First-principles data

| compound | space group | system | functional | remark | result |
|---|---|---|---|---|---|
| V3Al2C | P4_132 | lead-on-aluminum substitution (Pb_{Al}), on 1 of 8 sublattice sites | MS-PBEl | - | average DOS within approximately ±0.4 eV of the Fermi level 0.531 states/eV per atom |
| CaMg2Au2 | I4/mmm | Cd substituting for Ca, 1 in 5 | GGA-PBEsol | - | average DOS within approximately ±0.4 eV of the Fermi level 0.400 states/eV per atom |
| NiIn6 | P4/mmm | cadmium-on-indium substitution (Cd_{In}) (site 3 of 3), on 1 of 24 sublattice sites | r2SCAN+SOC | - | average DOS within approximately ±0.4 eV of the Fermi level 0.479 states/eV per atom |
| Y3NiGa3Si2 | P31m | neutral yttrium vacancy (V_{Y}), 27-atom supercell | r²SCAN | - | average DOS within approximately ±0.4 eV of the Fermi level 0.380 states/eV per atom |
| Ca3LaInSnGe4 | Pm | - | r²SCAN | - | average DOS within approximately ±0.4 eV of the Fermi level 0.346 states/eV per atom; energy relative to the composition-weighted average of La4InSnGe4 and Ca4InSnGe4 in their P4/m forms -8.914 meV/atom |
| Co3Ag2Cu3 | Cm | neutral cobalt on the silver site (Co_{Ag}) (site 2 of 2), 24-atom supercell | r²SCAN | - | average DOS within approximately ±0.4 eV of the Fermi level 0.600 states/eV per atom; spin polarization around the Fermi energy -56.26 %; total magnetic moment per cell 18.49 μ_B; largest local spin magnetic moment μ_spin 1.971 μ_B |
| Co3Pd2 | P3m1 | iron-on-cobalt substitution (Fe_{Co}) (site 6 of 6), Fe doping level: 16.7% | HISS | - | average DOS within approximately ±0.4 eV of the Fermi level 0.319 states/eV per atom; spin polarization around the Fermi energy -30.16 %; total magnetic moment per cell 14.59 μ_B; largest local spin magnetic moment μ_spin 3.471 μ_B |
| GaAl2N2As | P1 | neutral Al-on-As antisite (site 2 of 2), 24-atom cell | r2SCAN+SOC | - | average DOS within approximately ±0.4 eV of the Fermi level 0.097 states/eV per atom |
| TaSn4Se10 | P-3m1 | tellurium-on-selenium substitution (Te_{Se}) (site 2 of 5), on 1 of 30 sublattice sites | LDA | doubtful | average DOS within approximately ±0.4 eV of the Fermi level 0.228 states/eV per atom |
| CaPd6In6 | Immm | gold-on-palladium substitution (Au_{Pd}) (site 2 of 2), Au doping level: 8.33% | r2SCAN+SOC | - | average DOS within approximately ±0.4 eV of the Fermi level 0.448 states/eV per atom |
| NbFe2 | Fd-3m | - | r²SCAN | - | average DOS within approximately ±0.4 eV of the Fermi level 0.978 states/eV per atom; spin polarization around the Fermi energy 33.85 %; largest local spin magnetic moment μ_spin 2.510 μ_B |
| AuAl | Pnma | iron-on-gold substitution (Fe_{Au}), Fe doping level: 25% | r²SCAN | - | average DOS within approximately ±0.4 eV of the Fermi level 0.322 states/eV per atom; spin polarization around the Fermi energy -34.10 %; total magnetic moment per cell 1.888 μ_B; largest local spin magnetic moment μ_spin 2.333 μ_B |
| Zr3Se2 | I4/mmm | carbon-on-selenium substitution (C_{Se}), C doping level: 6.25% | LDA | - | average DOS within approximately ±0.4 eV of the Fermi level 0.617 states/eV per atom |
| AmBi | R-3m | lead-on-bismuth substitution (Pb_{Bi}), on 1 of 14 sublattice sites | BEEF-vdW | - | average DOS within approximately ±0.4 eV of the Fermi level 1.994 states/eV per atom; total magnetic moment per cell 0.000 μ_B; largest local spin magnetic moment μ_spin 6.589 μ_B |
| MgZr2In | I4/mmm | - | r2SCAN+SOC | - | average DOS within approximately ±0.4 eV of the Fermi level 0.845 states/eV per atom |
| VIr4Ga3 | C2/m | mercury-on-gallium substitution (Hg_{Ga}) (next to 8 Ir and 4 V), on 1 of 12 sublattice sites | OFR2 | - | average DOS within approximately ±0.4 eV of the Fermi level 0.450 states/eV per atom; spin polarization around the Fermi energy 5.25 %; total magnetic moment per cell 0.161 μ_B; largest local spin magnetic moment μ_spin 0.052 μ_B |